Simulation summary

Task: estimate the PET-OMat-S (machine-learned potential) result for NbFeP [No. 216].
Answer: incompressibility 194 GPa